Within ωB97X-D3(BJ), the gas-phase reaction BBr₃ + CH₃OH → BBr₂OCH₃ + HBr is found to have a d(B–O) of the new bond in the first product of 1.33 angstrom, a Mayer bond order of the first product's new boron–oxygen bond of 1.51, a net atomic charge of B in the first product by Hirshfeld partitioning of 0.17 e, a newly formed H–Br bond distance in product 2 of 1.42 angstrom and a Mayer bond index for the H-Br bond formed in the second product of 0.99.
the first intermediate in the aqueous cleavage of the B-O bond of BF2-OSi(OH)3 (a cluster model of borosilicate glass) by water (helped by H3PO4) (3 further explicit waters, etchant at 1 mol/L, associative path; at this point: adduct) was studied in B3LYP-D4/C-PCM, where its B-O bond distance (bond to the leaving group) equals 1.416 angstrom.
gaseous B(OEt)2⁺ (singlet, cation of: diethoxoboron) was studied in ωB97X-D3(BJ), where its r(B-O) (center to ligand) equals 1.257 angstrom and its O–B–O valence angle equals 175 degrees.
Within ωB97X-D3(BJ), the reactant complex of the gas-phase ligand exchange Co(acac)2 + BH3 → CoH(acac) + BH2OC(CH3)(CHC(CH3)(O)) (quartet; acac: acetylacetonate) is found to have a d(B–O) for the bond formed by the reaction of 1.60 angstrom and a Mayer bond order of the new B–O bond made by the reaction of 0.46.
Within PBE0-D3(BJ), gaseous [B(OiPr)3]2 is found to have an interatomic distance between the central boron atom and the oxygen atom of the ligand of 1.366 angstrom, a q_IAO of the central B of 0.65 e, a Bader charge of the central B atom of 2.38 e and a central atom–central atom distance of 3.625 angstrom.
Within B3LYP-D4/C-PCM, the first intermediate in the aqueous cleavage of the B-O bond of B(OH)2-OSi(OH)3 (a cluster model of borosilicate glass) by H2PO4⁻ (3 further explicit waters, etchant at 1 mol/L, associative path; at this point: adduct) is found to have a B-O bond distance (bond to the leaving group) of 1.459 angstrom.
gaseous B(OH2) (name: aquaboron) was studied in ωB97X-D3(BJ) (remark: the neutral has a lower form), where its d(B–O) equals 1.761 angstrom.
Within B3LYP-D4/C-PCM, the second transition state in the aqueous cleavage of the B-O bond of [B(OH)3-OSiH3]⁻ (a cluster model of borosilicate glass) by water (helped by H3PO4) (3 further explicit waters, etchant at 1 mol/L, dissociative path; at this point: B-O forms) is found to have a B-O bond distance (bond to the leaving group) of 3.881 angstrom, an abs(ν_imag) of 233 1/cm, a r(B–O, forming) of 1.993 angstrom and a forming bond–leaving group bond angle of 43 degrees.
Within ωB97X-D3(BJ), the product complex of the gas-phase ligand exchange Ir(acac)(CO)2 + BH3 → IrH(CO)2 + BH2OC(CH3)(CHC(CH3)(O)) (singlet; acac: acetylacetonate) is found to have a d(B–O) for the bond formed by the reaction of 1.49 angstrom and a Mayer bond order of the new B–O bond made by the reaction of 1.77.
the intermediate in the aqueous cleavage of the B-O bond of B(OH)F-OSi(OH)3 (a cluster model of borosilicate glass) by HF2⁻ (3 further explicit waters, etchant at 1 mol/L, associative path; at this point: adduct) was studied in B3LYP-D4/C-PCM, where its B-O bond distance (bond to the leaving group) equals 1.437 angstrom.
aqueous [B(OH)2F-OSiH3]⁻ (reactant, before attack at the bond written as a dash) was studied in B3LYP-D4/C-PCM, where its B-O bond distance (bond to the leaving group) equals 1.477 angstrom.
gaseous B(OH)⁺ (doublet, cation of: hydroxoboron) was studied in ωB97X-D3(BJ), where its d(B–O) equals 1.217 angstrom.
Within B3LYP-D4/C-PCM, the third transition state in the aqueous cleavage of the B-O bond of B(OH)2-OB(OH)2 (a cluster model of B2O3) by water (3 further explicit waters, in pure water, associative path; at this point: H transfer) is found to have a B-O bond distance (bond to the leaving group) of 1.588 angstrom and an abs(ν_imag) of 504 1/cm.
Within B3LYP-D4/C-PCM, the first transition state in the aqueous cleavage of the B-O bond of [B(OH)3-OH]⁻ by HF (3 further explicit waters, etchant at 1 mol/L, dissociative path; at this point: B-O breaks) is found to have a B-O bond distance (bond to the leaving group) of 1.921 angstrom and an abs(ν_imag) of 222 1/cm.